First-principles data

orthorhombic Au4Br3Cl (Cmm2)
functional: DFT (r2SCAN)
r2SCAN electronic dielectric constant: 5.38

Li2CuVO4 (Pmn21)
functional: DFT (r2SCAN)
r2SCAN electronic dielectric constant: 5.19

RbSrYF6 (P-6)
functional: DFT (r2SCAN)
r2SCAN electronic dielectric constant: 2.35

NaRaSF (P4/nmm)
functional: DFT (r2SCAN)
r2SCAN electronic dielectric constant: 3.45

Ra2GaNbO6 (Fm-3m)
functional: DFT (r2SCAN)
r2SCAN electronic dielectric constant: 4.82

cubic C2Na2 (Pa-3)
functional: DFT (r2SCAN)
r2SCAN electronic dielectric constant: 2.49

tetragonal AgBr6Cs2Cu (I4/mmm)
functional: DFT (r2SCAN)
r2SCAN electronic dielectric constant: 17.99

cubic Ba2Cl6Mg (Fm-3m)
functional: DFT (r2SCAN)
r2SCAN electronic dielectric constant: 3.23